Calculated properties

HF-assisted hydrolysis of the Ge–Si bond in the SiGe cluster model Ge(SiH₃)(OH)₂-SiH₃ in aqueous solution, extra explicit H2O: 3, etchant: 1 mol/L, pathway: direct, no adduct / ωB97M-V/C-PCM//B3LYP-D4 (remark: this method missed its lab check; ωB97M-V's barriers for Ge and SiGe are far above those from measured etch rates) / maximum Gibbs energy rise from the reactants or any minimum to a later transition state at 25 °C 165.9 kJ mol⁻¹ / log10 of the per-bond transition state theory rate in s⁻¹ at 25 °C in 1 M etchant -16.3
the aqueous cleavage of the Ge-H bond of GeH(GeH3)2-H (a cluster model of germanium) by water (helped by F⁻), 3 further explicit waters, etchant at 1 mol/L, direct path with no adduct / LC-ωPBE-D3(BJ)/SMD//B3LYP-D4 (remark: this method missed its lab check; ωB97M-V's barriers for Ge and SiGe are far above those from measured etch rates) / maximum Gibbs energy rise from the reactants or any minimum to a later transition state at 25 °C 162.5 kJ mol⁻¹ / log10 of the per-bond transition state theory rate in s⁻¹ at 25 °C in 1 M etchant -15.7
aqueous-phase rupture of the Si–O linkage by HF in tin silicate modeled as the cluster Si(OH)₃-OSn(OH)₃, microsolvated by 3 extra waters, 1 mol/L etchant, associative route / LC-ωPBE-D3(BJ)/SMD//B3LYP-D4 (remark: this method missed its lab check; the metal has fewer neighbors than in many solids, so may react far more easily than its film; the metal may hold too few waters; forms with a further bridge, which can be much lower, were left out) / maximum Gibbs energy rise from the reactants or any minimum to a later transition state at 25 °C 63.8 kJ mol⁻¹ / log10 of the per-bond transition state theory rate in s⁻¹ at 25 °C in 1 M etchant 1.6
H₃PO₄-mediated Si–O bond scission in the SiO₂ model cluster Si(OSiH₃)(OH)₂-OSiH₃ in water, microsolvated by 3 extra waters, 1 mol/L etchant, associative route / PBE0-D3(BJ)/SMD//B3LYP-D4 (remark: this method missed its lab check) / maximum Gibbs energy rise from the reactants or any minimum to a later transition state at 25 °C 63.9 kJ mol⁻¹ / log10 of the per-bond transition state theory rate in s⁻¹ at 25 °C in 1 M etchant 1.6
Si–C bond hydrolysis of the low-k SiCOH model cluster SiF₃-CH₃ in liquid water, microsolvated by 4 additional waters, in pure water, associative channel / ωB97M-V/SMD//B3LYP-D4 (remark: this method missed its lab check) / maximum Gibbs energy rise from the reactants or any minimum to a later transition state at 25 °C 152.1 kJ mol⁻¹ / base-10 logarithm of the per-bond Eyring rate (s⁻¹) in neat water at 25 °C -13.8
B–O bond cleavage in B(OH)₂-OB(OH)₂ (a cluster model of B₂O₃) by F⁻ in aqueous solution, microsolvated by 3 extra waters, 1 mol/L etchant, associative route / LC-ωPBE-D3(BJ)/SMD//B3LYP-D4 (remark: this method missed its lab check) / maximum Gibbs energy rise from the reactants or any minimum to a later transition state at 25 °C 77.6 kJ mol⁻¹ / log10 of the per-bond transition state theory rate in s⁻¹ at 25 °C in 1 M etchant -0.8
wet chemical oxidation of the Si-Si bond of Si(OH)₃-SiH₃ (Si cluster model) with aqueous H₂O₂, multistep oxidation pathway, [etchant] = 1 M, without additional explicit water / ωB97M-V/SMD//B3LYP-D4 (remark: this method missed its lab check) / maximum Gibbs energy rise from the reactants or any minimum to a later transition state at 25 °C 121.7 kJ mol⁻¹ / log10 of the per-bond transition state theory rate in s⁻¹ at 25 °C in 1 M etchant -8.5 / base-10 logarithm of the second-order rate constant per bond in L/(mol·s) from the Eyring equation at 25 °C and infinite dilution -8.5
Si–Si scission by HF₂⁻(aq) at Si(OH)₂-Si in a Si(100) cluster model (edge site, H-terminated Si10 cage), microsolvated by 3 extra waters, 1 mol/L etchant, associative route / LC-ωPBE-D3(BJ)/SMD//B3LYP-D4 (remark: this method missed its lab check) / maximum Gibbs energy rise from the reactants or any minimum to a later transition state at 25 °C 59.8 kJ mol⁻¹ / log10 of the per-bond transition state theory rate in s⁻¹ at 25 °C in 1 M etchant 2.3
the aqueous cleavage of the Si-N bond of Si(NH2)3-NHSiH3 (a cluster model of silicon nitride) by HF2⁻, 3 further explicit waters, etchant at 1 mol/L, an alternative to the lowest path found, associative path / r2SCAN-D4/SMD//B3LYP-D4 (remark: this method missed its lab check; ωB97M-V's Si-N barriers are far below those from measured etch rates) / maximum Gibbs energy rise from the reactants or any minimum to a later transition state at 25 °C 65.9 kJ mol⁻¹
the aqueous cleavage of the Si-N bond of Si(NH2)2F-NHSiH3 (a cluster model of silicon nitride) by water, 2 further explicit waters, in pure water, associative path / ωB97M-V/C-PCM//B3LYP-D4 (remark: this method missed its lab check; ωB97M-V's Si-N barriers are far below those from measured etch rates) / maximum Gibbs energy rise from the reactants or any minimum to a later transition state at 25 °C 69.2 kJ mol⁻¹ / base-10 logarithm of the per-bond Eyring rate (s⁻¹) in neat water at 25 °C 0.7
HF-mediated In–As bond scission in the InAs model cluster InCl₂(H₂O)-AsH₂ in water, explicit solvation by 3 further H2O, 1 mol dm⁻³ etchant, mechanism in which the metal first coordinates the new ligand / LC-ωPBE-D3(BJ)/SMD//B3LYP-D4 (remark: this method missed its lab check; the metal has fewer neighbors than in many solids, so may react far more easily than its film; the metal may hold too few waters; ωB97M-V's barriers on metals are below measured ones) / maximum Gibbs energy rise from the reactants or any minimum to a later transition state at 25 °C 50.5 kJ mol⁻¹ / log10 of the per-bond transition state theory rate in s⁻¹ at 25 °C in 1 M etchant 3.9
the aqueous cleavage of the Ge-Si bond of Ge(SiH3)(OH)2-SiH3 (a cluster model of SiGe) by F⁻ with NH4⁺, 3 further explicit waters, etchant at 1 mol/L, its parts already together, associative path / r2SCAN-D4/SMD//B3LYP-D4 (remark: this method missed its lab check; ωB97M-V's barriers for Ge and SiGe are far above those from measured etch rates) / maximum Gibbs energy rise from the reactants or any minimum to a later transition state at 25 °C 125.1 kJ mol⁻¹ / log10 of the Eyring rate constant per bond (s⁻¹) at 25 °C and 1 M preassociated etchant -9.1
aqueous reaction of the HF₂⁻ anion with Zn(OH)(H₂O)₂-OZn(OH)(H₂O)₂ (a model cluster for oxides of In, Ga, Zn or Sn, including IGZO and ITO) that breaks the Zn-O bond, pathway other than the lowest located, new ligand first coordinates at the metal center, 3 additional waters treated explicitly, 1 molar etchant / ωB97M-V/C-PCM//B3LYP-D4 (remark: this method missed its lab check; the metal has fewer neighbors than in many solids, so may react far more easily than its film; the metal may hold too few waters; ωB97M-V's barriers on metals are below measured ones; forms with a further bridge, which can be much lower, were left out) / maximum Gibbs energy rise from the reactants or any minimum to a later transition state at 25 °C 57.6 kJ mol⁻¹
aqueous Si–O bond cleavage by H2O, assisted by H₃PO₄, in the low-k organosilicate model cluster Si(CH₃)₂(OH)-OSiH₃, microsolvated by 3 extra waters, 1 mol/L etchant, associative route / LC-ωPBE-D3(BJ)/SMD//B3LYP-D4 (remark: this method missed its lab check) / maximum Gibbs energy rise from the reactants or any minimum to a later transition state at 25 °C 98.3 kJ mol⁻¹ / log10 of the per-bond transition state theory rate in s⁻¹ at 25 °C in 1 M etchant -4.4
aqueous reaction in which water splits the Si-O bond of the Ti-silicate cluster Si(OH)₃-OTi(OH)₃, microsolvated by 3 additional waters, in pure water, associative channel / ωB97M-V/C-PCM//B3LYP-D4 (remark: this method missed its lab check; the metal has fewer neighbors than in many solids, so may react far more easily than its film; the metal may hold too few waters; forms with a further bridge, which can be much lower, were left out) / maximum Gibbs energy rise from the reactants or any minimum to a later transition state at 25 °C 68.8 kJ mol⁻¹ / base-10 logarithm of the per-bond Eyring rate (s⁻¹) in neat water at 25 °C 0.7
the aqueous cleavage of the Si-N bond of SiF3-NHSiH3 (a cluster model of silicon nitride) by F⁻, 3 further explicit waters, etchant at 1 mol/L, an alternative to the lowest path found, associative path / ωB97M-V/C-PCM//B3LYP-D4 (remark: this method missed its lab check; ωB97M-V's Si-N barriers are far below those from measured etch rates) / maximum Gibbs energy rise from the reactants or any minimum to a later transition state at 25 °C 62.3 kJ mol⁻¹